Calculated properties

Formula  System  Method  Remark  Log10 of the equilibrium constant at 25 °C
aqueous equilibrium [Zr(OH)4(H2O)2] + H3P2O7⁻ + H⁺ ⇌ [Zr(P2O7)(H2O)6]  ligand, in any protonation state: pyrophosphate  PBE0-D3(BJ)/SMD//B3LYP-D4 with 12 explicit outer waters  not checked against measurements, and ωB97M-V/SMD's mean absolute error on binding constants is 2.5 log units; a species often fell apart among outer waters  12.2
the aqueous equilibrium [Sb(OH)6]⁻ + C6H6O2 ⇌ [Sb(C6H4O2)(OH)4]⁻ + 2 H2O  ligand, in any protonation state: catecholate  ωB97M-V/C-PCM//B3LYP-D4 with no outer waters  not checked against measurements, and ωB97M-V/SMD's mean absolute error on binding constants is 9.3 log units  7.8
formation of [Zr(C₄H₄O₅)(H₂O)₅]²⁺ from [Zr(OH)₂(H₂O)₆]²⁺ and C₄H₆O₅ with release of 3 H₂O in aqueous solution  ligand, in any protonation state: L-malate  ωB97M-V/C-PCM//B3LYP-D4 with no outer waters  not checked against measurements, and ωB97M-V/SMD's mean absolute error on binding constants is 9.3 log units  3.8
reaction of [CrO₂(OH)₂] with C₄H₆O₆ in water to give [CrO₂(C₄H₅O₆)(OH)] and H₂O  ligand, in any protonation state: L-tartrate  r²SCAN-D4/SMD//B3LYP-D4 with no outer waters  not checked against measurements, and ωB97M-V/SMD's mean absolute error on binding constants is 9.3 log units  -0.9
the aqueous equilibrium [MoO(OH)3(H2O)] + H4SiO4 ⇌ [MoO(H3SiO4)(OH)2(H2O)2]  ligand, in any protonation state: silicate  r²SCAN-D4/SMD//B3LYP-D4 with no outer waters  not checked against measurements, and ωB97M-V/SMD's mean absolute error on binding constants is 9.3 log units  0.2